Within r²SCAN, a Si dangling bond (backed by three Si) with added OH near the interface of SiO2 on Si0.75Ge0.25(001) strained to Si (0.8 Å into the Si0.75Ge0.25 from interface 2) (remark: one site in one model; the site was built around H, so may be tight; a lower structure may be missing; its depth differs with its charge; not checked against measurements) is found to have a passivation reaction energy (negative if exothermic) exchanging atoms with O₂ molecules and H₂ molecules at a Fermi level at mid-gap of Si₀.₇₅Ge₀.₂₅ of -4.09 eV and a passivation energy using H₂O, liberating 1/2 H₂, negative when exothermic, with E_F at gap centre of Si₀.₇₅Ge₀.₂₅ of -1.61 eV.
an In dangling bond (backed by two P and one O) with added OH near the interface of HfO2 on In-terminated InP(001) (in InP, 1.0 Å from the lower cation-terminated InP(001)/HfO₂ interface (no. 2)) was studied in HSE (remark: one site in one model; the site was built around H, so may be tight; a lower structure may be missing; the passivant also bonds to other atoms; its depth differs with its charge; not checked against measurements), where its passivation reaction energy (negative if exothermic) exchanging atoms with O₂ molecules and H₂ molecules at a Fermi level at mid-gap of InP equals -1.99 eV and its passivation energy using H₂O, liberating 1/2 H₂, negative when exothermic, with E_F at gap centre of InP equals 0.63 eV.